Calculated properties

At the transition-state theory on ωB97M-V//r²SCAN+rVV10 level, the reaction Hf(NMe2)4 → HfC8H24N4(H)* (in which the surface's O-H bond parts, with what it took from the surface in brackets; Hf(NMe2)4 = tetrakis(dimethylamido)hafnium) at a full inhibitor layer of (diethylamino)trimethylsilane (bound by SiMe3(NEt2) + H* → SiC3H9* + C4H11N; 2.5 per nm²), less one molecule per cell, on amorphous HfO2 with 6.7 OH per nm² (1.19 nm² cell, gas at 10 Pa) (remark: not checked against measurements; one patch of a glass that a learned potential made; with estimated vibrations) shows a log10(k/s⁻¹) from the adsorbed state at 250 °C of 5.8.
According to transition-state theory on HSE06-D3(BJ)//r²SCAN+rVV10, the reaction O-H* + CCTBA → O-Co2(CO)6(C6H10·H)* (CCTBA = dicobalt hexacarbonyl tert-butylacetylene) on amorphous SiO₂ surface with an OH density of 4.1 nm⁻² (1.45 nm² cell, gas at 10 Pa) (remark: r2SCAN+rVV10 missed its lab check on sticking probabilities; one patch of a glass that a learned potential made; the adsorbed and transition states count from slightly different forms of the surface; the reference surface relaxed to a lower form; the slab has a lower form; with estimated vibrations) has a log10(k/s⁻¹) from the adsorbed state at 250 °C of 0.0.
According to transition-state theory on HSE06-D3(BJ)//r²SCAN+rVV10, the reaction [C2H3O2]* + Hf(NMe2)4 → NMe2* + [C2H3O2]Hf(NMe2)3 (Hf(NMe2)4 = tetrakis(dimethylamido)hafnium) at a full inhibitor layer of acetic acid (bound by AcOH + OH* → C2H3O2* + H2O; 3.4 per nm²) on amorphous WO₃, OH coverage 4.1 nm⁻² (native WOx model) (1.46 nm² cell, gas at 10 Pa) (remark: not checked against measurements; from a constrained structure, not a true saddle; its electronic state is in doubt; may be too low, as electrons probably enter the slab's coarsely sampled conduction band; one patch of a glass that a learned potential made; with estimated vibrations) has a log10(k/s⁻¹) from the adsorbed state at 250 °C of -3.3.
At the transition-state theory on optB88-vdW//r²SCAN+rVV10 level, the reaction N-H* + Ru(tmm)(CO)3 → N-Ru(CO)3(tmm·H)* (Ru(tmm)(CO)3 = tricarbonyl(trimethylenemethane)ruthenium) at a full inhibitor layer of trichloro(propyl)silane (bound by Si(nPr)Cl3 + H* → SiC3H7Cl2* + HCl; 2.6 per nm²) on a-Si₃N₄ with 4.3 NH₂/nm² and 4.3 NH/nm² (1.16 nm² cell, gas at 10 Pa) (remark: not checked against measurements; a higher saddle may lie on the way; from a constrained structure, not a true saddle; its edge-sharing tetrahedra may be unusually reactive; one patch of a glass that a learned potential made; the slab has a lower form; with estimated vibrations) shows a log10(k/s⁻¹) from the adsorbed state at 250 °C of -14.1.